Simulation summary

Compound, System, Functional, Remark, Isotropic ²⁹Si hyperfine coupling a [MHz], Axial ²⁹Si hyperfine coupling b (A∥ = a + 2b) [MHz]
Si, "interstitial carbon atom complexed with a substitutional gold atom, charge -2, spin 1/2, about Cs symmetry, nucleus: Si with 1 C at 1.86 Å, 3 Si at 2.30 to 2.49 Å and 1 Au at 2.42 Å, 1.86 Å from the atom with the most spin", HSE, the isotropic part lacks core polarization, 33.0, -0.73